First-principles data

| Crystal | Space group | System | Functional | Result |
|---|---|---|---|---|
| AlScF6 | R-3, rhombohedral | - | r²SCAN | magnetic moment 0.0 μB/atom |
| TiK2OS2 | C2/c, monoclinic | - | HSE06 | computed bandgap energy 2.5 eV |
| Sn3Tl4Se5 | P-3m1, trigonal | - | r2SCAN+rVV10 | magnetic moment 0.0 μB/atom |
| Bi2SnAgK4 | Pma2, orthorhombic | - | r2SCAN+rVV10 | degree of current spin polarization (negative when minority-spin dominated) 0.0 %; root mean square Fermi velocity 6.98 10⁵ m/s; lowest Drude plasma frequency in any crystal direction 0.21 eV; ρ × λ 105.7 10⁻¹⁶ Ω m²; best-axis ρλ product 46.0 10⁻¹⁶ Ω m²; ω_p,max 3.35 eV |
| KTaB2O6 | R-3 | temperature: 300 | Boltzmann equation in PET-MAD, on a structure that the potential relaxed and DFT didn't | average lattice thermal conductivity at 300 K from the Boltzmann transport equation with a machine-learned potential 2.65 W/(m·K); lattice thermal conductivity (LTC) along the highest-LTC direction, MLFF-based BTE, 300 K 3.47 W/(m·K); lowest directional lattice thermal conductivity at 300 K from the Boltzmann transport equation with a machine-learning interatomic potential 1.01 W/(m·K); ratio of largest to smallest principal lattice thermal conductivity at 300 K from the phonon Boltzmann equation with a machine-learnt potential 3.42; average isotopically pure lattice thermal conductivity at 300 K (BTE, machine-learning potential) 2.68 W/(m·K); MLIP-BTE average phonon linewidth normalized by frequency at 300 K 4.0 % |
| AlMo2Si3 | C2, monoclinic | - | r²SCAN | ΔH_f -0.4 eV per atom |
| GaZnCu2 | Pnma, orthorhombic | wavelength: 633, thickness: 10 | r²SCAN | smallest eigenvalue of the plasma frequency tensor 7.51 eV; E_p,mid/E_p,max of the three principal plasma energies 0.97; reflectivity R(λ = 633 nm) 51 %; −ε′/ε″ (633 nm) 0.00; L* value 82; a* (redness/greenness) -5 |
| LiK4CsSb2 | P63/mmc, hexagonal | - | r2SCAN+rVV10 | average volume per atom 41 Å^3/atom |
| barium germanate (BaGeO3) | P-1, triclinic | - | HSE06 | computed bandgap energy 5.2 eV |
| Ga2Mg2N | P-3m1, trigonal | - | r2SCAN+rVV10 | magnetic moment 0.0 μB/atom |
| half-Heusler BiRhZr | - | - | r²SCAN | static dielectric constant ε_0 24 |
| TiK4SiS6 | Cm, monoclinic | gap: HSE06, wavelength: 589, thickness: 500 | r2SCAN with independent particles and HSE06's gap, at long wavelengths | long-wavelength refractive index (IPA) 1.96; static birefringence Δn (IPA) 0.141 |
| HB4O5F3 | P1, triclinic | - | r²SCAN | magnetic moment 0.0 μB/atom |
| thallium tellurite (Tl2TeO3) | P3, trigonal | - | r²SCAN | ΔH_f -0.9 eV per atom |
| germanium selenide (GeSe) | Cmc21, orthorhombic | - | r2SCAN+rVV10 with independent particles and HSE06's gap | ion-clamped dielectric constant within the independent-particle approximation (IPA) 12.40; difference in optical absorption threshold between polarizations 0.11 eV; maximum theoretical power conversion efficiency (PCE) of a solar absorber layer 30 nm thick 10.9 %; absorption coefficient at 589 nm 10.50 per μm |
| FeNi5Li3O9 | C2/m, monoclinic | - | r2SCAN+U | ΔH_f -1.5 eV per atom |
| MgTa3H4 | C2/m | - | r²SCAN | average volume per atom 10 Å^3/atom |
| Ba2SrSbN | Cmcm | - | r2SCAN+rVV10 | ΔH_f -1.1 eV per atom |
| LuK2F5 | Cmcm, orthorhombic | - | r2SCAN+rVV10 | crystal density 4.45 g/cm3; E_compound − E_competing phases 28 meV/atom; crystal binding energy relative to isolated atoms 5.11 eV per atom |
| AlLiCs2As2 | Ibam, orthorhombic | - | r2SCAN+rVV10 | pressure dependence of the mean index of refraction d⟨n⟩/dP 24.10 10⁻³ per GPa; stress-optical constant C_max 25.48 per TPa; highest AO figure of merit for longitudinal acoustic waves 44.8 10⁻¹⁵ s³/kg; highest value of the Brillouin figure n⁷p²/(ρv) 622.4 10⁻⁹ m² s/kg |
| NiTeO4 | P21/c | - | r2SCAN+rVV10 | computed bandgap energy 1.0 eV |
| TiTaH4 | Pmmn | - | r²SCAN | average volume per atom 7 Å^3/atom |
| MoAlInO6 | P321, trigonal | - | r2SCAN+U | shear elastic modulus 84.1 GPa; tensile modulus 220 GPa |
| TmOBr | R-3m, rhombohedral | - | vdW-DF-cx | average volume per atom 20 Å^3/atom |